DFT results

compound  case  functional  remark  result
amorphous SiO<sub>2</sub> surface at a coverage of 4.1 OH per nm²  B atom (bonded to 3 Cl, and to O of the surface) of intact adsorbed BCl3, 0.69 nm⁻² coverage  PBEsol ΔSCF on r2SCAN+rVV10 geometries  not checked against measurements; one small patch, and a learned potential made the glass; the surface is metastable, as it has a lower form  shift in B 1s core ionisation energy relative to boron attached to 3 Cl in BCl<sub>3</sub> gas -0.86 eV
amorphous Al<sub>2</sub>O<sub>3</sub> surface at a coverage of 7.2 OH per nm²  B atom (bonded to 3 F, and to O of the surface) of intact adsorbed BF3, 0.90 nm⁻² coverage  PBEsol ΔSCF on r2SCAN+rVV10 geometries  not checked against measurements; one small patch, and a learned potential made the glass; the surface is metastable, as it has a lower form; a bond of the surface opens  shift in B 1s core ionisation energy relative to boron attached to 3 F in BF<sub>3</sub> gas -3.22 eV